Computed values

Crystal	Symmetry	System	Theory	Remark	Result
AcLaTl2Te3Se	C2/m	+1% biaxial strain in the (001) plane	DFT-HSE06	-	maximum first-shell bond length around tellurium 3.501 Å; lattice strain perpendicular to the (001) planes -0.914 %
Mo2Hf2C3	R3m, No. 160	-	DFT-PBEsol	-	DOS within ~0.2 eV of EF 0.505 states/eV per atom
Al5N4As	R-3m, No. 166	-	DFT-r2SCAN	-	ΔEf -0.94 eV atom⁻¹
MnFeCo2Pb2	Pmc21, No. 26	-	DFT-PBEsol	-	DOS within ~0.4 eV of EF 0.925 states/eV per atom; spin polarisation of the electronic states near the Fermi level -43.90 %; maximum atom-resolved spin moment 3.271 μ_B
Sn5Se4Te	I4/mmm, No. 139	-	DFT-r2SCAN	-	power reflection coefficient at 589 nm 61.75 %; refractive index at a wavelength of 589 nm 4.858; extinction coefficient κ (λ = 589 nm) 4.060; refractive index at a wavelength of 193 nm 0.987; extinction coefficient κ (λ = 193 nm) 1.492
Rb2Sb2OSe3	P1, No. 1	-	DFT-PBEsol	-	ΔEf -0.86 eV atom⁻¹
C6H22Br4N2Sn	P-1, No. 2	at 4 GPa	DFT (LDA)	-	electron effective mass 1.05 m_0
BeHg3S4	I-42m, No. 121	-	PET-OMat-S (machine-learned potential)	without LO-TO splitting	highest optical phonon frequency at Γ 475 cm^-1
InAl2GaP3Sb	Ima2	-	PET-OMat-S (machine-learned potential)	-	bulk modulus 63 GPa
BaNbP2	R-3m, No. 166	-	DFT-HSE06	-	second-order elastic constant C13 63.96 GPa; second-order elastic constant C33 182.9 GPa; second-order elastic constant C44 79.89 GPa; Poisson's ratio from the Hill-averaged bulk and shear moduli 0.249; polycrystalline longitudinal sound velocity 5.423 km/s; vt (polycrystal) 3.135 km/s
Ti6CoCu	I4/mmm, No. 139	-	DFT-HSE06	-	ΔEf -0.02 eV atom⁻¹
BeHg3STe3	R3m, No. 160	-	DFT-r2SCAN	-	density ρ 7.137 g/cm³; mean nearest-neighbour distance 2.592 Å; lattice parameter a 4.367 Å; cell length c 43.34 Å; average Be-site bond length (4 nearest neighbors) 2.565 Å
RuRh4Ni5	P3m1	-	DFT-PBEsol	-	magnetic moment 0.39 μB per atom
Y4Ir7Si6	Im-3m, No. 229	-	PET-OMAD-S (machine-learned potential)	-	bulk modulus 175 GPa
Ta4Ru5Ag	C2/m, No. 12	-	DFT-PBEsol	-	DOS within ~0.2 eV of EF 0.586 states/eV per atom; Hill shear modulus 92.03 GPa; isotropic Young's modulus in the Voigt–Reuss–Hill (VRH) scheme 246.1 GPa; Poisson's ratio from the Hill-averaged bulk and shear moduli 0.337; polycrystalline longitudinal sound velocity 5.104 km/s; vt (polycrystal) 2.530 km/s
B7N2P3As2	R3m, No. 160	-	PET-OMAD-S (machine-learned potential)	-	second-order elastic constant C44 126.7 GPa; Poisson's ratio from the Hill-averaged bulk and shear moduli 0.236; empirically estimated Vickers hardness 16.97 GPa; polycrystalline longitudinal sound velocity 9.142 km/s; vt (polycrystal) 5.370 km/s; ΘD (elastic) 808.1 K